La6IO12 in R-3, no. 148 by r2SCAN meta-GGA => average QTAIM atomic volume of La 19.1 Å^3, average QTAIM atomic volume of I 11.7 Å^3, average QTAIM atomic volume of O 15.5 Å^3